compound; system; functional; remark; scissile F–N bond length in the transition structure [Å]; lower bound on the magnitude of the TS imaginary frequency [cm-1]
unpassivated In0.5Ga0.5As(110) surface; etch step NF3(g) → F (on 1 In) + NF2 (on 1 As) (NF3 breaking its N-F bond), computational cell spanning 1.46 nm² in the surface plane; r²SCAN+rVV10; the alloy is an ordered stand-in; 1.62; 281
bare Si0.5Ge0.5(100), with buckled dimers (p(2×2)); etch step NF3(g) → F (on 1 Si) + NF2 (on 1 Ge) (NF3 breaking its N-F bond), 1.22 nm² cell; r²SCAN+rVV10; one random arrangement of the alloy; 1.54; 325